According to TASK, a Ga vacancy near the interface of pseudomorphic Al0.25Ga0.75N on GaN(0001) (1.6 Å into the GaN from interface 2, the N face, (000-1), of GaN against Al0.25Ga0.75N, at a site bonded to 4 N) (remark: one site in one model; the defect moves or rebonds away from this site; the same calculation in HSE06 missed its lab check) has a disproportionation energy U_eff for 2 D^q → D^(q+1) + D^(q−1), q = +3 of 1.25 eV.
At the hybrid DFT (HSE06) level, N_O near the Al2O3/GaN(0001) interface (interface 1: amorphous Al2O3 on the (0001) Ga-terminated face of GaN, site 1.1 Å into the Al2O3, bonded to 2 Al + 1 Ga) (remark: one site in one model; includes a wider rearrangement of the stack; its depth differs with its charge; this method missed its lab check) shows a disproportionation energy U_eff for 2 D^q → D^(q+1) + D^(q−1), q = +1 of -1.46 eV and a disproportionation energy U_eff for 2 D^q → D^(q+1) + D^(q−1), q = 0 of 2.14 eV.
At the DFT (r2SCAN) level, interstitial-type O defect near the boundary of non-crystalline HfO2 on non-crystalline Al2O3 (0.9 Å into the amorphous HfO2 from interface 1, bonded to 1 Hf + 1 O at charge +2, bonded to 2 Al + 1 Hf at charge -2) (remark: one site in one model; includes a wider rearrangement of the stack; not converged with the cell's size; its depth differs with its charge; the same calculation in HSE06 missed its lab check) shows a disproportionation energy U_eff for 2 D^q → D^(q+1) + D^(q−1), q = 0 of 0.20 eV and a disproportionation energy U_eff for 2 D^q → D^(q+1) + D^(q−1), q = -1 of -0.41 eV.
At the HISS level, V_Si near the SiO2/4H-SiC(1-100) interface (site bonded to 3 C + 1 O, 4H-SiC region, 0.2 Å from interface 2) (remark: one site in one model; the same calculation in HSE06 missed its lab check) shows a disproportionation energy U_eff for 2 D^q → D^(q+1) + D^(q−1), q = -3 of 0.62 eV.
At the hybrid DFT (HSE06) level, a near-interface Ga vacancy, SiO2 on (1-100) GaN (6.2-Å depth into GaN relative to interface 2, bonded to 4 N atoms) (remark: one site in one model; this method missed its lab check) shows a disproportionation energy U_eff for 2 D^q → D^(q+1) + D^(q−1), q = -1 of 0.54 eV and a disproportionation energy U_eff for 2 D^q → D^(q+1) + D^(q−1), q = -2 of 0.47 eV.
According to hybrid DFT (HSE06), interstitial-type O defect near the boundary of non-crystalline HfO2 on non-crystalline In2O3 (inside the amorphous In2O3 film, 2.3 Å off interface 2, +2 state bonded to 1 indium and 1 oxygen, -2 state bonded to 3 indium) (remark: one site in one model; the defect moves or rebonds away from this site; not converged with the cell's size; its depth differs with its charge; this method missed its lab check) has a disproportionation energy U_eff for 2 D^q → D^(q+1) + D^(q−1), q = 0 of 0.86 eV and a disproportionation energy U_eff for 2 D^q → D^(q+1) + D^(q−1), q = -1 of -0.55 eV.
At the hybrid DFT (HSE06) level, V_Si near the interface of HfO2 over SiO2 on Si(001) (4-fold Si-coordinated site in Si, 1.7 Å away from interface 1, where the upper Si(001) face meets SiO2) (remark: one site in one model; includes a wider rearrangement of the stack; not converged with the cell's size; this method missed its lab check) shows a disproportionation energy U_eff for 2 D^q → D^(q+1) + D^(q−1), q = -1 of 0.53 eV.
According to TASK, substitutional In on the As site near the In-terminated InAs(001) surface covered with HfO2 (5.0 Å into the InAs from interface 2, the lower cation-terminated (001) face of InAs against HfO2, at a site bonded to 4 In) (remark: one site in one model; includes a wider rearrangement of the stack; its depth differs with its charge; the same calculation in HSE06 missed its lab check) has a disproportionation energy U_eff for 2 D^q → D^(q+1) + D^(q−1), q = +3 of -0.36 eV.